compound & system & method & remark & result \\
\hline
OH(ads) on CO-precovered Rh(111) with a CO areal density of 9.9 × 10^14 cm⁻² & lateral cell area: 1.01 nm² & RPBE//rev-vdW-DF2 & the same calculation in rev-vdW-DF2 missed its lab check on clean surfaces & formation energy (against H2O(g) and H2(g)) 1.01 eV; change in adsorption energy from the clean surface (positive if weaker) 0.48 eV \\
CHCHCH on Al/Co-terminated CoAl(110) & - & RPBE//rev-vdW-DF2 & the same calculation in rev-vdW-DF2 missed its lab check & formation energy (against CH4(g) and H2(g)) 4.37 eV \\